Task: estimate the r2SCAN+rVV10 result for Hf0.5Zr0.5O2 (polar orthorhombic Pca2₁) doped with Mg on 3.12% of the cation sublattice and charge-balanced by vacancies on 1.56% of O sites (epitaxially strained to the (111) plane of the polar phase at +1% biaxial strain, in its own lowest-energy orientation, single Zr16Hf15MgO63 SQS) (remark: not checked against measurements).
Answer: min(apc, bpc, cpc) 5.064 Å, intermediate pseudo-cubic cell parameter 5.087 Å and longest edge of the pseudocubic cell 5.266 Å

Q: What does r²SCAN give for O-deficient monoclinic Hf0.75Zr0.25O2 (P21/c) with 4.69% of O sites vacant and uncompensated (stress-free, Hf24Zr8O61 SQS supercell, one configuration) (remark: not checked against measurements)?
A: The min(apc, bpc, cpc) is 5.117 Å, the intermediate pseudo-cubic cell parameter is 5.195 Å and the longest edge of the pseudocubic cell is 5.278 Å.

Q: What does LDA give for antipolar orthorhombic (Pbca) ZrO2 co-doped with 6.25 cat.% Lu and 6.25 cat.% Ta (stress-free, Zr28Lu2Ta2O64 SQS supercell, one configuration) (remark: not checked against measurements)?
A: The min(apc, bpc, cpc) is 4.985 Å, the intermediate pseudo-cubic cell parameter is 5.031 Å and the longest edge of the pseudocubic cell is 5.208 Å.

Q: What does HSE06 give for 6.25 cat.% Al + 6.25 cat.% Sc co-doped tetragonal ZrO2 (P42/nmc) with compensating O vacancies on 3.12% of O sites (stress-free, Zr28Al2Sc2O62 SQS supercell, one configuration) (remark: not checked against measurements; the tetragonal cell is distorted, and is tetragonal only on average)?
A: The min(apc, bpc, cpc) is 5.070 Å, the intermediate pseudo-cubic cell parameter is 5.078 Å and the longest edge of the pseudocubic cell is 5.165 Å.

Q: What does r2SCAN+rVV10 give for antipolar orthorhombic (Pbca) ZrO2 with Ta on 12.5% of the cation sites and compensating vacancies on 3.12% of the cation sites (stress-free, one quasi-random Zr27Ta4O64 cell) (remark: not checked against measurements)?
A: The min(apc, bpc, cpc) is 5.003 Å, the intermediate pseudo-cubic cell parameter is 5.070 Å and the longest edge of the pseudocubic cell is 5.239 Å.

Task: estimate the r²SCAN result for Hf0.5Zr0.5O2 (polar orthorhombic Pca2₁) doped with Ca on 3.12% of the cation sublattice and charge-balanced by vacancies on 1.56% of O sites (epitaxially strained to the (111) plane of the polar phase at -3% biaxial strain, in its own lowest-energy orientation, single Zr16Hf15CaO63 SQS) (remark: not checked against measurements).
Answer: min(apc, bpc, cpc) 5.023 Å, intermediate pseudo-cubic cell parameter 5.047 Å and longest edge of the pseudocubic cell 5.200 Å

Q: What does r²SCAN give for tetragonal (P42/nmc) HfO2 with Gd on 6.25% of the cation sites and compensating vacancies on 1.56% of the O sites (clamped to the polar phase's (111) plane at 0% biaxial strain, in its own lowest orientation, one quasi-random Hf30Gd2O63 cell) (remark: not checked against measurements; the tetragonal cell is distorted, and is tetragonal only on average)?
A: The min(apc, bpc, cpc) is 5.093 Å, the intermediate pseudo-cubic cell parameter is 5.102 Å and the longest edge of the pseudocubic cell is 5.219 Å.

Task: estimate the GGA-PBEsol result for the antipolar Pbca phase of HfO2 with Ba substituted on 3.12% of the cation sites and 1.56% of the O sites vacant for charge compensation (epitaxially strained to the (111) plane of the polar phase at 0% biaxial strain, in its own lowest-energy orientation, single Hf31BaO63 SQS) (remark: not checked against measurements).
Answer: min(apc, bpc, cpc) 5.011 Å, intermediate pseudo-cubic cell parameter 5.078 Å and longest edge of the pseudocubic cell 5.246 Å

Q: What does GGA-PBEsol give for vacancy-compensated Be-doped HfO2 (monoclinic, P21/c) with 3.12% Be on cation sites and 1.56% vacancies on O sites (epitaxially strained to the (111) plane of the polar phase at +2% biaxial strain, in its own lowest-energy orientation, single Hf31BeO63 SQS) (remark: not checked against measurements)?
A: The min(apc, bpc, cpc) is 4.918 Å, the intermediate pseudo-cubic cell parameter is 5.101 Å and the longest edge of the pseudocubic cell is 5.302 Å.

Q: What does GGA-PBEsol give for antipolar orthorhombic (Pbca) ZrO2 co-doped with 6.25 cat.% Sc and 6.25 cat.% Nb (stress-free, Zr28Sc2Nb2O64 SQS supercell, one configuration) (remark: not checked against measurements)?
A: The min(apc, bpc, cpc) is 5.005 Å, the intermediate pseudo-cubic cell parameter is 5.059 Å and the longest edge of the pseudocubic cell is 5.234 Å.

Q: What does GGA-PBEsol give for HfO2 (polar orthorhombic Pca2₁) doped with Ca on 3.12% of the cation sublattice and charge-balanced by vacancies on 1.56% of O sites (epitaxially strained to the (111) plane of the polar phase at -2% biaxial strain, in its own lowest-energy orientation, single Hf31CaO63 SQS) (remark: not checked against measurements)?
A: The min(apc, bpc, cpc) is 4.989 Å, the intermediate pseudo-cubic cell parameter is 5.031 Å and the longest edge of the pseudocubic cell is 5.187 Å.

Q: What does r²SCAN give for non-polar orthorhombic (Pbcn) HfO2 with Y on 6.25% of the cation sites, compensating vacancies on 1.56% of the O sites and uncompensated vacancies on 1.56% of the O sites (stress-free, Hf30Y2O62 SQS supercell, one configuration) (remark: not checked against measurements; an electronic state is unsure)?
A: The min(apc, bpc, cpc) is 4.935 Å, the intermediate pseudo-cubic cell parameter is 5.229 Å and the longest edge of the pseudocubic cell is 5.729 Å.

Task: estimate the r²SCAN result for polar orthorhombic (Pca21) HfO2 with Mg on 3.12% of the cation sites and compensating vacancies on 1.56% of the O sites (clamped to the polar phase's (001) plane at +1% biaxial strain, in its own lowest orientation, one quasi-random Hf31MgO63 cell) (remark: not checked against measurements).
Answer: min(apc, bpc, cpc) 5.008 Å, intermediate pseudo-cubic cell parameter 5.078 Å and longest edge of the pseudocubic cell 5.291 Å

Task: estimate the HSE06 result for Y/Ta co-substituted Hf0.5Zr0.5O2 (monoclinic, P21/c) with cation fractions of 6.25% and 6.25%, respectively (stress-free, Hf14Zr14Y2Ta2O64 SQS supercell, one configuration) (remark: not checked against measurements).
Answer: min(apc, bpc, cpc) 5.148 Å, intermediate pseudo-cubic cell parameter 5.191 Å and longest edge of the pseudocubic cell 5.321 Å

Q: What does r2SCAN+rVV10 give for vacancy-compensated Co-doped HfO2 (monoclinic, P21/c) with 3.12% Co on cation sites and 1.56% vacancies on O sites (stress-free, Hf31CoO63 SQS supercell, one configuration) (remark: not checked against measurements)?
A: The min(apc, bpc, cpc) is 5.096 Å, the intermediate pseudo-cubic cell parameter is 5.171 Å and the longest edge of the pseudocubic cell is 5.265 Å.

Q: What does GGA-PBEsol give for Hf0.5Zr0.5O2:Ce (Pca2₁, Ce on 6.25% of cation sites) (epitaxially strained to the (111) plane of the polar phase at -1% biaxial strain, in its own lowest-energy orientation, single Hf15Zr15Ce2O64 SQS) (remark: not checked against measurements)?
A: The min(apc, bpc, cpc) is 5.049 Å, the intermediate pseudo-cubic cell parameter is 5.074 Å and the longest edge of the pseudocubic cell is 5.231 Å.

Q: What does r2SCAN+rVV10 give for antipolar Pbca HfO2 co-doped with 12.5% Al and 6.25% Ti on the cation sublattice and charge-compensated by 3.12% vacancies on the O sublattice (stress-free, Hf26Al4Ti2O62 SQS supercell, one configuration) (remark: not checked against measurements)?
A: The min(apc, bpc, cpc) is 4.942 Å, the intermediate pseudo-cubic cell parameter is 5.003 Å and the longest edge of the pseudocubic cell is 5.150 Å.

Task: estimate the LDA result for ZrO2 (polar orthorhombic Pca2₁) doped with Al on 6.25% of the cation sublattice and charge-balanced by vacancies on 1.56% of O sites (epitaxially strained to the (001) plane of the polar phase at +1% biaxial strain, in its own lowest-energy orientation, single Zr30Al2O63 SQS) (remark: not checked against measurements).
Answer: min(apc, bpc, cpc) 4.970 Å, intermediate pseudo-cubic cell parameter 5.050 Å and longest edge of the pseudocubic cell 5.242 Å

Task: estimate the GGA-PBEsol result for aluminum-doped tetragonal Hf0.5Zr0.5O2 (space group P42/nmc) with Al on 18.8% of its cation sites and compensating vacancies on 4.69% of its O sites (stress-free, Hf13Zr13Al6O61 SQS supercell, one configuration) (remark: not checked against measurements; the tetragonal cell is distorted, and is tetragonal only on average).
Answer: min(apc, bpc, cpc) 5.002 Å, intermediate pseudo-cubic cell parameter 5.026 Å and longest edge of the pseudocubic cell 5.136 Å

Q: What does LDA give for Ti-doped tetragonal Hf0.5Zr0.5O2 (P42/nmc) with 6.25% of the cation sites substituted (epitaxially strained to the (111) plane of the polar phase at +1% biaxial strain, in its own lowest-energy orientation, single Hf15Zr15Ti2O64 SQS) (remark: not checked against measurements)?
A: The min(apc, bpc, cpc) is 5.001 Å, the intermediate pseudo-cubic cell parameter is 5.027 Å and the longest edge of the pseudocubic cell is 5.141 Å.

Task: estimate the r2SCAN+rVV10 result for tetragonal (P42/nmc) ZrO2 with Y on 12.5% of the cation sites, Ce on 6.25% of the cation sites and compensating vacancies on 3.12% of the O sites (stress-free, one quasi-random Zr26Y4Ce2O62 cell).
Answer: min(apc, bpc, cpc) 5.141 Å, intermediate pseudo-cubic cell parameter 5.158 Å and longest edge of the pseudocubic cell 5.180 Å

Q: What does LDA give for Al/P co-substituted HfO2 (monoclinic, P21/c) with cation fractions of 6.25% and 6.25%, respectively (stress-free, Hf28Al2P2O64 SQS supercell, one configuration) (remark: not checked against measurements)?
A: The min(apc, bpc, cpc) is 5.074 Å, the intermediate pseudo-cubic cell parameter is 5.082 Å and the longest edge of the pseudocubic cell is 5.250 Å.

Task: estimate the r²SCAN result for tetragonal (P42/nmc) HfO2 with Al on 6.25% of the cation sites and compensating vacancies on 1.56% of the O sites (clamped to the polar phase's (001) plane at +1% biaxial strain, in its own lowest orientation, one quasi-random Hf30Al2O63 cell) (remark: not checked against measurements; the tetragonal cell is distorted, and is tetragonal only on average).
Answer: min(apc, bpc, cpc) 5.036 Å, intermediate pseudo-cubic cell parameter 5.060 Å and longest edge of the pseudocubic cell 5.296 Å

Q: What does r2SCAN+rVV10 give for charge-compensated Nb-doped monoclinic Hf0.5Zr0.5O2 (P21/c) with Nb on 12.5% of the metal sites and metal vacancies on 3.12% of the metal sites (stress-free, Zr14Hf13Nb4O64 SQS supercell, one configuration) (remark: not checked against measurements)?
A: The min(apc, bpc, cpc) is 5.089 Å, the intermediate pseudo-cubic cell parameter is 5.195 Å and the longest edge of the pseudocubic cell is 5.255 Å.

Q: What does HSE06 give for tetragonal (P42/nmc) Hf0.5Zr0.5O2 with Ni on 6.25% of the cation sites and compensating vacancies on 3.12% of the O sites (stress-free, one quasi-random Hf15Zr15Ni2O62 cell) (remark: not checked against measurements; the tetragonal cell is distorted, and is tetragonal only on average)?
A: The min(apc, bpc, cpc) is 5.077 Å, the intermediate pseudo-cubic cell parameter is 5.080 Å and the longest edge of the pseudocubic cell is 5.160 Å.

Task: estimate the r2SCAN+rVV10 result for antipolar Pbca-ZrO2 with 6.25% of the host cations replaced by germanium (epitaxially strained to the (111) plane of the polar phase at +1% biaxial strain, in its own lowest-energy orientation, single Zr30Ge2O64 SQS) (remark: not checked against measurements).
Answer: min(apc, bpc, cpc) 5.054 Å, intermediate pseudo-cubic cell parameter 5.103 Å and longest edge of the pseudocubic cell 5.266 Å

Q: What does r²SCAN give for aluminum and tungsten co-doped tetragonal-phase ZrO2 (P42/nmc), at 6.25% and 3.12% of cation sites, respectively (stress-free, Zr29Al2WO64 SQS supercell, one configuration) (remark: not checked against measurements; the tetragonal cell is distorted, and is tetragonal only on average)?
A: The min(apc, bpc, cpc) is 5.075 Å, the intermediate pseudo-cubic cell parameter is 5.081 Å and the longest edge of the pseudocubic cell is 5.271 Å.

Task: estimate the LDA result for monoclinic (P21/c) ZrO2 with Ti on 37.5% of the cation sites (stress-free, one quasi-random Zr20Ti12O64 cell) (remark: not checked against measurements).
Answer: min(apc, bpc, cpc) 4.958 Å, intermediate pseudo-cubic cell parameter 5.058 Å and longest edge of the pseudocubic cell 5.157 Å

Task: estimate the GGA-PBEsol result for lanthanum-doped tetragonal Hf0.5Zr0.5O2 (space group P42/nmc) with La on 12.5% of its cation sites and compensating vacancies on 3.12% of its O sites (epitaxially strained to the (111) plane of the polar phase at +2% biaxial strain, in its own lowest-energy orientation, single Hf14Zr14La4O62 SQS) (remark: not checked against measurements; the tetragonal cell is distorted, and is tetragonal only on average).
Answer: min(apc, bpc, cpc) 5.192 Å, intermediate pseudo-cubic cell parameter 5.196 Å and longest edge of the pseudocubic cell 5.200 Å

Task: estimate the GGA-PBEsol result for monoclinic (P21/c) HfO2 with Y on 6.25% of the cation sites and compensating vacancies on 1.56% of the O sites (clamped to the polar phase's (001) plane at -1% biaxial strain, in its own lowest orientation, one quasi-random Hf30Y2O63 cell) (remark: not checked against measurements).
Answer: min(apc, bpc, cpc) 4.983 Å, intermediate pseudo-cubic cell parameter 5.189 Å and longest edge of the pseudocubic cell 5.320 Å

Task: estimate the GGA-PBEsol result for the antipolar Pbca phase of Hf0.5Zr0.5O2 with La substituted on 6.25% of the cation sites and 1.56% of the O sites vacant for charge compensation (epitaxially strained to the (111) plane of the polar phase at +2% biaxial strain, in its own lowest-energy orientation, single Hf15Zr15La2O63 SQS) (remark: not checked against measurements).
Answer: min(apc, bpc, cpc) 5.083 Å, intermediate pseudo-cubic cell parameter 5.134 Å and longest edge of the pseudocubic cell 5.299 Å

Q: What does r2SCAN+rVV10 give for HfO2:La (tetragonal P42/nmc, 6.25 cat.% La, compensating V_O at 1.56% of O sites, dopants sequentially filling adjacent cation planes ⊥ polar-phase c axis) (fully relaxed Hf30La2O63 supercell) (remark: not checked against measurements; the tetragonal cell is distorted, and is tetragonal only on average)?
A: The min(apc, bpc, cpc) is 5.097 Å, the intermediate pseudo-cubic cell parameter is 5.108 Å and the longest edge of the pseudocubic cell is 5.156 Å.